| compound | symmetry | system | method | remark | E_surf [J/m^2] |
|---|---|---|---|---|---|
| NbMo6 | R-3m | (0001) surface, 12.7 Å film | DFT (LDA) | doubtful: it includes the strain energy of another functional's geometry | 3.78 |
| Cd3Zn2S2Te3 | R3m | (11-20) surface, 4.3 Å film | HSE12s | doubtful: it includes the strain energy of another functional's geometry | 0.16 |
| tetragonal ordered SrMg0.5Zn0.5 | P4/mmm | (110) slab, 5.5 Å film | PET-OMat-S (machine-learned potential) | - | 0.39 |
| tetragonal ordered PbSe0.4Te0.6 | I4/mmm | (100) slab, 6.7 Å film | DFT (LDA) | - | 0.57 |
| Ca3CuN2O | P4/mmm | (110) surface, 4.9 Å film | BEEF-vdW | doubtful: it includes the strain energy of another functional's geometry | 0.66 |
| TiVRuSn | F-43m | (110) surface, 11.1 Å film | vdW-DF-cx | doubtful: it includes the strain energy of another functional's geometry | 2.20 |
| hexagonal PbCdSe2 | P6_3mc | (10-10) slab, 3.7 Å film | PET-OMat-S (machine-learned potential) | - | 0.22 |
| ZrAuGa | P-6m2 | (11-20) surface, 6.5 Å film | hybrid DFT (HSE06) | doubtful: it includes the strain energy of another functional's geometry | 1.81 |